DFT results

With hybrid DFT (HSE06), we obtain for BC8 elemental silicon (ε$_{biax}$ = -0.5% in the (111) plane) a calculated band gap of 0.00 eV. In the lab, unstrained Si (BC8, Ia-3) shows a band gap of 0.03 eV (direct).
Calculations on Hf2Sn (P63/mmc) with HISS yield a calculated band gap of 0.00 eV.
Calculations on tetragonal Zn$_2$GeTe$_4$ (I$\bar{4}$) with HSEsol yield a calculated band gap of 0.94 eV.
With TASK, we obtain for tetragonal Mg-Hf-Ga compound MgHfGa$_2$ (P4/mmm) a calculated band gap of 0.00 eV.
With DFT (LDA), we obtain for trigonal GeSi$_3$ (P$\bar{3}$m1) a calculated band gap of 0.26 eV.
With hybrid DFT (HSE06), we obtain for trigonal Y-Sc-Cu-Ga compound YScCu$_2$Ga$_2$ (P$\bar{3}$m1) (at a pressure of 6 GPa) a calculated band gap of 0.00 eV.
With optB86b-vdW, we obtain for orthorhombic barium strontium platinum germanide BaSrPt$_2$Ge$_6$ (Amm2) (uniaxial strain ∥ [001]: -1.5%, transverse dimensions constant) a calculated band gap of 0.00 eV.
With GW (G₀W₀@r2SCAN), we obtain for tetragonal PbMgSSe (P$\bar{4}$m2) a calculated band gap of 1.79 eV.
With DFT-PBEsol, we obtain for hexagonal Be-Hf compound Be$_5$Hf (P6/mmm) a calculated band gap of 0.00 eV.
Calculations on rhombohedral magnesium cadmium zinc selenide MgCdZnSe$_3$ (R3m) with hybrid DFT (HSE06) yield a calculated band gap of 2.12 eV.
Calculations on YCuIn (P-62m) with hybrid DFT (HSE06) yield a calculated band gap of 0.00 eV.
Calculations on orthorhombic Sr$_2$OI$_2$ (Ibam) (ε$_{biax}$ = +2% in the (100) plane) with DFT (r2SCAN) yield a calculated band gap of 3.77 eV.
With r2SCAN0, we obtain for trigonal scandium indium nitride Sc$_2$InN$_3$ (P$\bar{3}$m1) (at a pressure of 4 GPa) a calculated band gap of 3.11 eV.
With AM05, we obtain for tetragonal Mg-Ir-Ga compound MgIr$_2$Ga (P4/mmm) (ε$_{biax}$ = -0.75% in the (100) plane) a calculated band gap of 0.00 eV.
Calculations on orthorhombic vanadium disilicide (Fddd) (lattice parameters set to TiSi$_2$ values) with HISS yield a calculated band gap of 0.00 eV. In the lab, unstrained VSi2 (P6222) shows a band gap of 0 eV (a metal, no gap).
Calculations on Au2Cu2SnSb (I4mm) (+2% biaxial strain in the (001) plane, other dimensions held) with DFT (r2SCAN) yield a calculated band gap of 0.00 eV.